| compound | symmetry | functional | unscreened plasma energy of free electrons [eV] | least unscreened plasma energy over polarisations [eV] | lowest plasmon [eV] | sunlight absorbed by an opaque piece [%] | daylight through a 10 nm film [%] | width of hyperbolic range [eV] |
|---|---|---|---|---|---|---|---|---|
| orthorhombic Sc5Rh4Si6 (scandium rhodium silicide) | Immm | r²SCAN | 2.65 | 1.56 | 18.83 | 50 | 27 | 0.00 |